First-principles data

r²SCAN gives Zr3GeN (Cmcm) a bulk modulus B_0 of 166 GPa.
SevenNet-0+D3(BJ) (machine-learned potential) gives C10H15N3S8 (P1) (remark: without LO-TO splitting) a maximum zone-center phonon frequency (no LO-TO splitting) of 3153 1/cm.
LDA+U gives MnSb4Se7 (C2/m, #12) (spiral magnetic structure, 120° turn angle) a magnetization M of 0.00 μB per atom.
PBEsol gives Zr4Mo4SiGe3 (Pm, #6) a mean atomic volume of 16.9 A^3/atom.
PBEsol predicts that MgBe3Se4 (P-43m, #215) (-1.5% (001) biaxial strain) has a calculated smallest direct gap of 2.470 eV.
In experiments on unstrained SnS (α, orthorhombic), the smallest direct gap is 1.3 eV. optB88-vdW gives SnS (P21/m) (+1% biaxial strain in the (001) plane) a calculated smallest direct gap of 0.866 eV.
SevenNet-l3i5 (machine-learned potential) predicts that Hf3Co4Ge4 (Immm, #71) has a softest optical mode frequency at q = 0 (negative if unstable) of 49.98 1/cm.
vdW-DF-C09 predicts that C2H12Ga2N2 (P21/c, #14) (at p = 2 GPa) has a CBM effective mass of 1.51 m0.